Computed values

Crystal, Space group, System, measured, Functional, Remark, Result
NaSn2, Fd-3m, -, "NaSn2 (phase not stated): formation enthalpy = -20 kcal/mol, or -0.289 eV/atom (298 K)", PBE+D3(BJ), -, ΔEf 0.00 eV atom⁻¹
Ta₃WC₄, C2/m, "C2/m configuration, 46% heteroatomic pairs", -, PET-MAD-S 1.6 (machine-learned potential), -, ΔEf -0.49 eV atom⁻¹
Mn₂B₂C, Cmcm, -, -, DFT-PBE, -, ΔEf 0.08 eV atom⁻¹
Cd4HfSnO8, P2/m, -, -, DFT-PBEsol, doubtful, direction-averaged hole mass mh (harmonic mean) 1.424 m₀
AuAg₇InGa, Pm, -, -, MACE-MPA-0 (machine-learned potential), -, "shear modulus (VRH average) 15.90 GPa; isotropic Young's modulus in the Voigt–Reuss–Hill (VRH) scheme 44.48 GPa; Poisson's ratio (Hill) 0.399; speed of sound (longitudinal, polycrystalline) 3.049 km/s; S-wave velocity of the polycrystalline material 1.252 km/s; Debye temperature (elastic) 159.2 K"
AgYS₂, R3̄m, in the NaYS₂ lattice, -, revPBE, -, calculated band gap Eg 2.02 eV
Mg3FeAlO6, R3m, -, -, PBE+U, -, ΔEf -2.79 eV atom⁻¹
FeCoB₂, Pmn2₁, -, -, DFT (LDA), doubtful: it includes the strain energy of another functional's geometry, ΔEf -0.52 eV atom⁻¹
La₂Ni₂GaAs, Imm2, -, -, DFT-PBEsol, -, distance from gallium to the furthest atom in its first coordination sphere 2.419 Å
TlCl, Fm3̄m, +0.75% [110]/[001] shear strain, -, DFT-PBE, -, average nearest-neighbor distance 3.261 Å; shortest center-to-vertex distance in the Cl coordination polyhedron 3.261 Å; distance from chlorine to the furthest atom in its first coordination sphere 3.261 Å
Pb₂FeV₂O₈, P2₁/m, -, -, PBE+U, -, net spin moment 0.00 μB/atom
CdPb₅O₆, -, sheet, -, HSE06@PBE, -, E_vac − E_CBM 2.11 eV